DFT results

compound  space group  case  method  remark  formation energy [eV atom⁻¹]  lab value
Ca6Co4O15Y2  C2, monoclinic  -  PBE+U  -  -2.67  -
cubic double perovskite AgCs2I6In  -  -  r²SCAN+D3(BJ)+SOC  -  -1.25  -
MnNaO2Tl  P2_1/c, monoclinic  -  PBE+U  -  -1.42  -
N8Si3Zr3  R3, rhombohedral  -  RPBE  doubtful: it includes the strain energy of another functional's geometry  -0.88  -
CuInO  Cmme, orthorhombic  -  PBEsol  doubtful: it includes the strain energy of another functional's geometry  -0.42  -
MgFe3Se4  P-4m2  spins ferromagnetic  rev-vdW-DF2  -  -0.30  -
O7TeZn4  F-43m, cubic  -  AM05  -  -1.16  -
Ga2In2Se3Te  P3m1, trigonal  -  LDA  -  -0.45  -
BaO6SnTi2  Imm2, orthorhombic  -  RPBE  doubtful: it includes the strain energy of another functional's geometry  -2.48  -
Ag2KPS4  I-42m, tetragonal  -  LDA  -  -0.61  -
Cl2Cs2F4W  P4/mmm, tetragonal  -  PBEsol  doubtful: it includes the strain energy of another functional's geometry  -1.79  -
C3Ge2NbSi4  P3m1, trigonal  -  optB86b-vdW  doubtful: it includes the strain energy of another functional's geometry  0.09  -
AlFe3H  Pm-3m, cubic  -  PBEsol  -  -0.21  -
AgIn2S4  I4/mmm, tetragonal  -  PBE  -  0.08  -
CrN5NbW3  P3m1, trigonal  -  PBE  -  -0.36  -
MoTe8W3  Imm2, orthorhombic  -  LDA  doubtful: it includes the strain energy of another functional's geometry  -0.09  -
AlP2Sc  P3m1, trigonal  -  PBEsol  -  -0.69  -
C2MoSi  P3m1, trigonal  ordering with P3m1 symmetry, 12% of pairs unlike  PBEsol  doubtful: it includes the strain energy of another functional's geometry  0.16  -
AgAuBi2Sr2  P-6m2, hexagonal  -  PBEsol  doubtful: it includes the strain energy of another functional's geometry  -0.66  -
GePbPt2  Pmn2_1, orthorhombic  -  LDA  -  -0.25  -
HfO2  C2/m  -  PBE  -  -3.53  HfO2 (monoclinic, P21/c): formation enthalpy -1144.7 kJ/mol (298 K)
BaO6PbSn2  Pm, monoclinic  -  PBEsol  -  -1.89  -
CuTa  C2/m, monoclinic  -  PBEsol  -  0.25  -
AlInSb6Sc2Y2  P2/m, monoclinic  -  LAK  doubtful: it includes the strain energy of another functional's geometry  -0.52  -
N3P5Sn3Zr3  P-6, hexagonal  -  r²SCAN  -  -0.39  -
Se7TeW4  Cm, monoclinic  -  PET-OMat-S+D3(BJ) (machine-learned potential)  -  -0.49  -
Sr2HfSnO6  C2/m  -  PBE  doubtful: it includes the strain energy of another functional's geometry  -2.79  -
Zn5S3Te2  I-4m2  -  PBEsol+D3(BJ)  -  -0.48  -
YAlO3  R-3c  -  r²SCAN  -  -3.62  YAlO3 (perovskite, Pnma): formation enthalpy -1813.4 kJ/mol (298 K)
BaCa7S12Zn4  Pm, monoclinic  -  revTPSS  doubtful: it includes the strain energy of another functional's geometry  -1.68  -
SiS2  C2  -  PBE  doubtful: it includes the strain energy of another functional's geometry  -0.48  SiS2 (Ibam): formation enthalpy -250.6 kJ/mol (298 K)
Ge5N8Sn  Pm, monoclinic  -  r²SCAN  doubtful: it includes the strain energy of another functional's geometry  -0.05  -